Simulation summary

Formula & Space group & System & Functional & ΔE$_f$ [eV per atom] & experiment \\
\hline
YMnNi$_2$Ge$_2$ & P$\bar{3}$m1 & - & r2SCAN & -0.66 & - \\
LaAl(BO$_3$)$_2$ & C2/c & - & r2SCAN+rVV10 & -3.17 & - \\
TlBiSe2 & R-3m & - & r2SCAN+rVV10 & -0.51 & - \\
Na$_{15}$Sn$_4$ReO$_{18}$F$_2$ & P$\bar{1}$ & - & r2SCAN+rVV10 & -2.05 & - \\
LiMnGe & P6$_3$/mmc & - & r2SCAN & -0.30 & - \\
dialuminum tritelluride & Cc & NSP calculation & r2SCAN+rVV10 & -0.52 & Al2Te3 (phase not stated): formation enthalpy -78 kcal/mol (298 K, combustion microbomb calorimetry) \\
Cs2NiO3 & Cmcm & - & r2SCAN & -1.17 & - \\
Sb$_2$O$_2$(C$_2$O$_4$) & C2/m & - & r2SCAN+U+rVV10 & -1.29 & - \\